Crystal; System; Functional; Remark; Result
Mo thermal ALD on Mo(110) with Mo(CO)₆ as the precursor and N₂O as the co-reactant; doses: 10 Pa for 2 s then 100 Pa for 10 s, with 5 s purges; a mean-field microkinetic model on rev-vdW-DF2 (worse than guessing on published processes); "this model missed its lab check; the model has no sink for the precursor's carbon, so any that stays limits growth; saturation is unsure, as dense layers rebuild the surface; self-limited growth, with solid MoO2 favoured"; net Mo gain per ALD cycle at a substrate temperature of 100 °C 2.6 atoms/nm²
thermal ALD of MoSi₂ on the Si-terminated (112) face of MoSi₂ in its tetragonal structure (Mo(C₆H₆)₂ pulse, then Si₂Cl₆ pulse, then H₂ pulse); doses: 10 Pa for 2 s then 100 Pa for 10 s then 100 Pa for 10 s, with 5 s purges; a mean-field microkinetic model on rev-vdW-DF2 (worse than guessing on published processes); "this model missed its lab check; the model has no sink for the precursor's carbon, so any that stays limits growth; some by-products' volatility is assumed; self-limited growth, with solid C favoured"; "net Mo gain per ALD cycle at a substrate temperature of 400 °C 0.19 atoms/nm²; net Si gain per ALD cycle at a substrate temperature of 400 °C 0.37 atoms/nm²"
thermal ALD process for Mo₃Si with MoI₄ as the first precursor and SiH₄ as the second reactant on Si-terminated Mo₃Si(110); doses: 10 Pa for 2 s then 100 Pa for 10 s, with 5 s purges; a mean-field microkinetic model on optB88-vdW//rev-vdW-DF2 (worse than guessing on published processes); "this model missed its lab check; growth from the precursor alone may be false; some by-products' volatility is assumed; self-limited growth, off the film's composition"; "net Mo gain per ALD cycle at a substrate temperature of 100 °C 6.6 atoms/nm²; net Si gain per ALD cycle at a substrate temperature of 100 °C 13 atoms/nm²"